DFT results

The neutral tin vacancy (V_Sn) (next to 6 Te) in PbSn2SeTe2 in P3m1, trigonal (24-site supercell, all Δμ = 0 relative to the elemental phases) was studied in PBEsol, where its ΔE_f equals 1.05 eV.